Simulation summary

WC gives AuGaSTe in Cc (remark: doubtful) a mean electron mass of 0.36 electron masses.

HSE06 predicts that GaAl3P2Sb2 in Amm2 (-2% uniaxial strain along [001]) has a lattice constant a of 4.132 Å, a lattice constant b of 8.264 Å, a lattice constant c of 11.42 Å, a density of 3.884 g/cm³, a mean distance to the nearest neighbour of 2.468 Å and a shortest distance from P to its first shell of neighbours of 2.420 Å.

HSE06 gives Zr2TiCo3Cu6 in Fmmm (+1.6% biaxial strain in the (001) plane, other dimensions held) a density of states within about 0.4 eV of the Fermi level of 0.258 states/eV per atom, an energy relative to the unstrained cell of 6.936 meV/atom and a mean in-plane stress, positive in tension of 5.031 GPa.

HSE06 predicts that R-Nb2O5 in C2/m (+1.5% biaxial strain in the (100) plane, other dimensions held) has a theoretical smallest direct gap of 4.550 eV and a hole mass (harmonic mean over directions) of 1.928 m_e. As measured, unstrained Nb2O5 (orthorhombic, Pbam) has a band gap of 3.5 eV.

r2SCAN predicts that K2AgAuTe2 in C2/m has a mean distance from the Te site to its 2 nearest neighbours of 2.623 Å.

WC predicts that LiAg2BiCl6 in R3 has an energy of formation of -1.10 eV per atom.

rMS-RPBEl gives CoPt2Ni8 in C2/m a net moment of 0.74 μB per atom.

r2SCAN+SOC predicts that ordered TaW0.8Mo0.2 in P4/mmm has a density of states within about 0.2 eV of the Fermi level of 0.701 states/eV per atom.

LDA predicts that Li2SiTe3 in Imm2 (on the lattice of Li2GeTe3) (remark: doubtful: the gap is so narrow that the bands may be crossed or inverted) has a theoretical smallest direct gap of 0.164 eV.

HSE12s predicts that La4PtZn2Pd in Pmm2 (on the lattice of La4PtNi2Pd) has a theoretical band gap of 0.00 eV.

r2SCAN gives Rb2ZnCl2Br2 in I4/mmm a theoretical band gap of 3.34 eV.

GLLB-SC predicts that PbMgZnSe3 in P3m1 has a theoretical band gap of 2.41 eV.

PBEsol predicts that CoPdCu in Imm2 has a density of 10.34 g/cm³, a mean distance to the nearest neighbour of 2.551 Å, a lattice constant a of 2.631 Å, a lattice constant b of 3.595 Å, a lattice constant c of 7.777 Å and a mean distance from the Cu site to its 12 nearest neighbours of 2.588 Å.

r2SCAN gives Li4SiGeS6 in P1 a density of 2.243 g/cm³, a mean distance to the nearest neighbour of 2.221 Å, a lattice constant a of 6.312 Å, a lattice constant b of 6.526 Å, a lattice constant c of 6.775 Å and a mean distance from the Li site to its 4 nearest neighbours of 2.443 Å.

rVV10 predicts that C9H7P3 in P-1 has a volume of 13.0 Å³ per atom.

PBEsol gives V2IrRh in Cmmm (+1.8% shear strain between [100] and [001]) a theoretical band gap of 0.00 eV.